| crystal | space group | system | method | remark | result |
|---|---|---|---|---|---|
| gas-phase abstraction Rh(EtCp)(cod) + CH3 → Rh(cyclo[C(CH2CH2)CHCHCHCH])(cod) + CH4 | - | cod: 1,5-cyclooctadiene | r2SCAN-D4//ωB97X-D3(BJ) | the same calculation in ωB97M-V missed its lab check on transition metals' reaction enthalpies | enthalpy change of the reaction at 298 K -17.4 kJ mol⁻¹ |
| gallium zinc oxide (amorphous, 1 Ga per 1 Zn) | - | O atom (bonded to 2 Ga and 1 Zn; 3.45 Å from the defect) at an O vacancy (charge 0; the missing O was bonded to 2 Ga and 1 Zn; nearest metals Zn at 1.4 Å, Ga at 1.7 Å, Ga at 3.0 Å, Ga at 3.1 Å and Ga at 3.4 Å) | r2SCAN | not checked against measurements; a learned potential made the glass; with the core hole its sign may differ | initial-state chemical shift of the O 1s binding energy from its mean in the defect-free film -0.07 eV; O 1s binding energy shift in the initial-state approximation, relative to the same atom without the defect -0.31 eV |
| restructured variant of non-crystalline Si₃N₄ carrying both NH and F | - | one impact of a neutral 50 eV Ar atom, incident at 75° from the normal, on a line that passes 0.80 Å from H 0.7 Å above the top and 1.53 Å from N at the top, slab at 0 K | r2SCAN | not checked against measurements; a longer run might end differently; one trajectory, not a mean; a learned potential made the glass | E(relaxed slab) + E(departed species at rest) − E(initial slab) − E(free projectile) 2.88 eV |
| gallium zinc oxide (amorphous, 5 Ga per 1 Zn) | - | O atom (bonded to 3 Ga; 3.52 Å from the defect) at interstitial H (charge +1; as a hydroxyl; nearest metals Ga at 2.3 Å, Ga at 2.4 Å, Ga at 2.5 Å, Ga at 2.6 Å and Ga at 3.4 Å) | LAK on r2SCAN geometries | such values missed their lab check; a learned potential made the glass; includes a lasting rearrangement of the glass | ¹⁷O quadrupolar coupling constant C_Q 5.48 MHz |
| orthorhombic Hf₀.₅Zr₀.₅O₂ capacitor with TiN(111) electrodes | - | Ti atom (bonded to 4 N at 2.02 to 2.11 Å and 1 O at 2.11 Å; 3.0 Å from the defect's centre; in the electrode's outer plane that the polarization points towards) at a Ti vacancy (in the electrode's outer plane that the polarization points towards) in a stack | r2SCAN ΔSCF | atoms' shifts narrowly missed their lab check; one small model of the interface; atoms move off their sites; the stack's own moments are left out | Ti 2p3/2 XPS peak position in binding energy (E_F = 0, calibrated to one measured peak) 454.58 eV; Ti 2p core-level shift (CLS) referenced to the mean binding energy within the electrode in the absence of the defect -0.54 eV |
| W | Pm-3n | Ni migration by the interstitial mechanism | r2SCAN | - | QTAIM (Bader) net atomic charge of Ni at the saddle point -0.81 e; Ni magnetic moment at the saddle point 0 μB; relaxation volume at the saddle point 15.1 Å3; d_min(Ni-W) at the TS 2.09 Å |
| monoclinic zirconium dioxide | - | germanium substitutional on zirconium next to a magnesium substitutional on zirconium (Ge_Zr–Mg_Zr), charge -1, spin 1/2, about C1 symmetry, nucleus: O with 1 Ge at 1.85 Å and 1 Zr at 2.16 Å, with the most spin | DD-PBE0 on HSE06 geometries | this charge is never the stable one | ¹⁷O hyperfine coupling (A_xx + A_yy + A_zz)/3 -49.7 MHz; ¹⁷O anisotropic hfi parameter (A∥ − a)/2 -92.9 MHz; ¹⁷O quadrupole coupling constant 9.10 MHz; spin-up minus spin-down electron count in the atom's Voronoi cell 0.583 electrons |
| α-cristobalite SiO₂(101) with a single-silanol density of 4.9 nm⁻² | - | band of the antisymmetric Hf-O stretch of O bonded to C and Hf (one mode per cell) at the reacting site after the step O-H* + Hf(OEt)4 → O-Hf(OEt)3* + EtOH, slab model with a cell area of 1.6 nm² | PBEsol | such values missed their lab check in r2SCAN+rVV10; the product may have lower forms | wave number (harmonic) 503 cm⁻¹ |
| bare Ir(111) | - | surface Ir atom (bonded to 9 Ir, and to C of the adsorbate; 0.1 Å above the adsorbate-free surface's top heavy atom) beside the adsorbed product of the step AlMe2(OiPr) → AlMe(OiPr)* + Me*, coverage 0.98 per nm² | RPBE ΔSCF on r2SCAN+rVV10 geometries | its lab check passed, but had no case like this; the product may have lower forms | Ir 4f7/2 core-level binding energy (CLBE, Fermi-level reference, aligned to one measured peak) 60.50 eV; ΔBE(Ir 4f7/2) vs. the substrate peak -0.30 eV |
| cubic yttria | - | calcium substitutional on yttrium next to a germanium substitutional on yttrium (Ca_Y–Ge_Y), charge +1, spin 1/2, on the Y site with 6 O at a mean 2.28 Å and the Y site with 6 O at a mean 2.28 Å, about C1 symmetry, nucleus: O with 1 Ge at 1.81 Å and 3 Y at 2.46 to 2.68 Å, 2.76 Å from the atom with the most spin | r2SCAN on HSE06 geometries | in a test radical the isotropic part was over 25% off the all-electron value | ¹⁷O hyperfine coupling (A_xx + A_yy + A_zz)/3 -10.0 MHz; ¹⁷O anisotropic hfi parameter (A∥ − a)/2 -11.6 MHz |
| first transition state in the aqueous oxidation of the Si-H bond of Si(SiH3)2(OH)-H (a cluster model of silicon) by H2O2 with F⁻ | - | 3 further explicit waters, etchant at 1 mol/L, its parts already together, multistep oxidation; at this point: Si-O forms and H transfer | ωB97M-V/SMD//B3LYP-D4 | - | bond order (Wiberg) of the Si–H linkage to the departing fragment 0.91; charge of the central Si in Knizia's intrinsic atomic orbital scheme 0.69 e; q_IAO(leaving H) -0.16 e; Wiberg bond index of the forming Si–O bond 0.29 |
| cyclic surface species cyclo[C(CHC)CHCHCHCH] on the mixed aluminum/ruthenium-terminated RuAl(110) face | - | - | RPBE//rev-vdW-DF2 | the same calculation in rev-vdW-DF2 missed its lab check | E_f (vs. CH₄(g), H₂(g)) 9.02 eV |
| amorphous indium gallium zinc oxide with an atomic ratio of In:Ga:Zn = 2:1:2 | - | Zn atom (bonded to 4 O at 1.93 to 2.02 Å), melt-quench model no. 6, without defects | LAK on r2SCAN geometries | such values missed their lab check; a learned potential made the glass | ⁶⁷Zn quadrupole coupling C_Q (eQV_zz/h) 16.8 MHz |
| wurtzite aluminum nitride | #186 | germanium substitutional on aluminum next to a nitrogen interstitial (Ge_Al–Nᵢ), charge -1, spin 1/2, about Cs symmetry, nucleus: Al with 4 N at 1.87 to 1.89 Å, 3.21 Å from the atom with the most spin, mean of 2 alike | r2SCAN on HSE06 geometries | this charge is never the stable one; the isotropic part lacks core polarization | ²⁷Al Fermi contact coupling A_iso 8.88 MHz; ²⁷Al anisotropic hyperfine constant b (A∥ = a + 2b) 1.37 MHz |
| diamond cubic silicon | #227 | substitutional arsenic atom next to a silicon interstitial (As_Si–Siᵢ), μ_tot(q = +3) = 0 μB, μ_tot(q = +2) = 1 μB | DD-r2SCAN | one charge is never the lowest (negative U); the pair isn't bound at some charges | configuration-coordinate difference ΔQ between the q = +3 and q = +2 equilibrium geometries 2.78 amu^½ Å; maximum displacement of any atom between the q = +3 and q = +2 geometries 0.47 Å |
| surface reaction Ti(CH₃)Cl₃* → Ti(CH₂)Cl₃* + H* over Al-terminated Al₃Ti(110) with a preadsorbed H density of 17.1 per nm² | - | periodic surface cell of 1.4 square nanometres | harmonic transition-state theory on RPBE//rev-vdW-DF2 | the search may have missed a lower arrangement of the layer; a lower path may have been missed; any barrier to entering the layer is left out; may be too fast, as any rise to the separated fragments isn't counted | log10 of the reactive sticking coefficient at 300 °C, neglecting site blocking by the layer -16.7 |
| gaseous Ga(NH2)(NHtBu)2 | - | name: amidobis(tert-butylamido)gallium | binary-encounter-Bethe (BEB) theory on Hartree-Fock orbitals with an ωB97M-V threshold | not checked against measurements | k_iz (Maxwellian, T_e = 2 eV) 6.9e-16 m³/s; k_iz (Maxwellian, T_e = 3 eV) 5.3e-15 m³/s; k_iz (Maxwellian, T_e = 5 eV) 3.6e-14 m³/s; k_iz (Maxwellian, T_e = 10 eV) 2e-13 m³/s |
| elementary step SiH₃Cl* → SiH₃* + Cl* on the F-precovered (5.1 per nm²) Si-terminated PtSi(011) surface, axes b < a < c | - | periodic surface cell of 1.58 square nanometres | RPBE//rev-vdW-DF2 | the surface itself rearranges; the layer rearranges into a higher form than its reference, and a lower one may exist | reverse reaction barrier with respect to separately adsorbed products 1.43 eV |
| ordered AlSb₀.₅As₀.₅ | #115 | interstitial chromium (Crᵢ), chemically ordered alloy | DD-RSH-CAM | a lower state may be missing; spin-orbit coupling matters here, and is left out; less sure for a partly filled d or f shell; a charge may not be stable; this method missed its lab check | trap level E_t − E_v (2+/1+) 0.25 eV; trap depth E_c − E_t (2+/1+) 1.17 eV |
| CH₃C(C)NCCHN* → CH₃C(C)NC* + HCN* step on a mixed Al/Co-terminated CoAl(110) slab carrying 2.2 co-adsorbed I per nm² | - | periodic surface cell of 0.91 square nanometres | r2SCAN+rVV10//rev-vdW-DF2 | not checked against measurements; the energy of spin polarization is rev-vdW-DF2's; the slab's lower magnetic state isn't used | reaction energy with each species adsorbed separately -0.77 eV |
| scandium nitride (ScN) | #225 | shear plane (001), shear direction [110], remaining stresses zero | r2SCAN | past the first instability in r2SCAN | relative volume change at 21% shear strain 0.2 %; relative volume change at 24.5% shear strain 0.7 %; relative volume change at 28% shear strain 1.4 %; relative volume change at 31.5% shear strain 2.5 % |
| amorphous Zn2SiO4 | - | reaction Si-O + H2 → Si-H + H-O of one molecule with one Si-O bond, at one 1.6 Å bond picked as typical, with the attacked Si bonded to 4 O, and the leaving O to 1 Si and 2 Zn at angles of 96° and 149° to the bond | rev-vdW-DF2 on r2SCAN+rVV10 geometries | not checked against measurements; a learned potential made the glass; the search is unsure in glasses with a metal | energy of the pre-reaction complex relative to the gas-phase molecule and the bare glass 0.19 eV |
| Ba-site-substituted BaTiO₃ in the perovskite structure (2 Pb per 8 f.u.) | - | Cm (No. 8), one SQS, σ_ij = 0 | DD-PBE0 on r2SCAN+rVV10 geometries | not checked against measurements | calculated VBM–CBM gap 3.5 eV |
| *MoO₂Cl₂ → *MoOCl₂ + *O on CH₃*-precovered Mo(110), 3.6 CH₃* nm⁻² | - | periodic surface cell of 1.12 square nanometres | harmonic transition-state theory on r2SCAN+rVV10//rev-vdW-DF2 | the same calculation in rev-vdW-DF2 missed its lab check on clean surfaces' barriers; may be too fast, as any rise to the separated fragments isn't counted | log10 k_fwd (s⁻¹) at 200 °C 11.0; log10 k_fwd (s⁻¹) at 300 °C 11.3; log10 k_fwd (s⁻¹) at 400 °C 11.5; log10 of the reactive sticking coefficient at 300 °C, neglecting site blocking by the layer 0.0 |